Calculated properties

[LDA (VWN)] CuSe2 in Pnnm: density of states within about 0.2 eV of the Fermi level = 0.496 states/eV per atom
[revPBE] zirconium (Zr), (0001) thin film, ~8 Å thick, outermost Zr replaced by Ta: density of states within about 0.2 eV of the Fermi level = 1.632 states/eV per atom
[PBEsol] (111) LaIn3 surface in Pm-3m, #221, slab thickness = 10.9 Å: density of states within about 0.2 eV of the Fermi level = 0.541 states/eV per atom
[PBE] ordered AlP0.5As0.5 in R-3m, #166: density of states within about 0.2 eV of the Fermi level = 0.327 states/eV per atom, mean Fermi velocity = 7.067 10⁵ m/s, shear modulus (Hill average) = 47.30 GPa, Young's modulus (Hill average) = 121.0 GPa, elastic constant C11 = 152.7 GPa, elastic constant C12 = 59.28 GPa
[PBEsol] copper(II) selenide (CuSe) in F-43m, #216: density of states within about 0.2 eV of the Fermi level = 0.774 states/eV per atom, mean Fermi velocity = 5.469 10⁵ m/s
[WC] (0001) ZnAg3 surface in P6_3/mmc, #194, slab thickness = 4.6 Å (remark: doubtful): density of states within about 0.2 eV of the Fermi level = 0.406 states/eV per atom
[WC] (001) W2Mo surface in I4/mmm, #139, slab thickness = 18.9 Å: density of states within about 0.2 eV of the Fermi level = 0.787 states/eV per atom
[PBEsol] (101) RuNi surface in P4/mmm, #123, slab thickness = 8.5 Å: density of states within about 0.2 eV of the Fermi level = 1.524 states/eV per atom
[r²SCAN] Pt3Pd2 in C2/m: density of states within about 0.2 eV of the Fermi level = 1.719 states/eV per atom
[PBE] Mg2ZnSi2 in P2/c, #13: density of states within about 0.2 eV of the Fermi level = 0.247 states/eV per atom
[PBEsol] PdPb2 in I4/mcm, #140: density of states within about 0.2 eV of the Fermi level = 0.489 states/eV per atom
[AM05] (001) Cu2NiSn surface in Cmcm, #63, slab thickness = 4.3 Å (remark: doubtful): density of states within about 0.2 eV of the Fermi level = 0.633 states/eV per atom